First-principles data

a-InGaZnO4 with 6.9 surface OH sites per nm², band of the Si-H stretch of SiH3 bonded to O (the 3rd highest in wavenumber of 3 such; one mode per cell) at the reacting site after the step O-H* + SiH3(NiPr2) → O-SiH3* + HNiPr2, lateral cell size 1.2 nm² by GGA-PBEsol (remark: not checked against measurements; one small patch, and a learned potential made the glass; the product may have lower forms) => infrared band strength per cell for out-of-plane polarisation 0.3 km/mol
(101)-oriented alpha-cristobalite SiO2 with 4.9 Q3 Si-OH surface sites per nm², band of the symmetric C-H stretch of CH3 bonded to Si (2 modes per cell) at the reacting site after the step O-H* + SiMe3(NEt2) → O-SiMe2(NEt2)* + CH4, lateral cell size 1.6 nm² by rev-vdW-DF2 (remark: not checked against measurements; the product may have lower forms) => infrared band strength per cell for out-of-plane polarisation 5.9 km/mol
bare Mo(110), band of the C-C stretch of CH bonded to two C and Mo (mixed with the bend of CH bonded to two C and two Mo; the highest in wavenumber of 3 such; 2 modes per cell) at the reacting site after the step aniline → NHPh* + H* (aniline dissociates at a bond to H), 1.1 nm² cell by GGA-PBEsol (remark: not checked against measurements; the product may have lower forms) => infrared band strength per cell for out-of-plane polarisation 1.2 km/mol
hydrogen-terminated silicon (100)-(2×1) with one hydrogen atom at each end of every dimer, band of the C-C stretch of CH2 bonded to C and Si (mixed with the rock of CH3 bonded to C; wag of CH2 bonded to C and Si; the higher in wavenumber of 2 such; one mode per cell) at the reacting site after the step Si-H* + Si(nPr)Cl3 → Si-Si(nPr)Cl2* + HCl, lateral cell size 1.2 nm² by GGA-PBEsol (remark: not checked against measurements; the product may have lower forms) => infrared band strength per cell for out-of-plane polarisation 0.0 km/mol
(0001)-oriented α-Al2O3 with a hydroxylated surface (15.3 bridging OH sites/nm²), band of the C-O stretch of CO bonded to Ru (the higher in wavenumber of 2 such; one mode per cell) at the reacting site after the step Ru(chd)(CO)3 → Ru(chd)(CO)2* + CO (chd = 1,3-cyclohexadiene), lateral cell size 1.4 nm² by GGA-PBEsol (remark: not checked against measurements; the product may have lower forms) => infrared band strength per cell for out-of-plane polarisation 5.9 km/mol
β-Si3N4(0001) with surface densities of 6.0 nm⁻² for NH2 and 6.0 nm⁻² for NH, band of the antisymmetric N-H stretch of hydrogen-bonded NH2 bonded to Hf and Si (mixed with the N-H stretch of weakly hydrogen-bonded NH2 bonded to Hf and Si; one mode per cell) at the reacting site after the step N-H* + HfI4 → N-HfI3* + HI, lateral cell size 1.5 nm² by r2SCAN+rVV10 (remark: not checked against measurements; the product may have lower forms) => infrared band strength per cell for out-of-plane polarisation 3.4 km/mol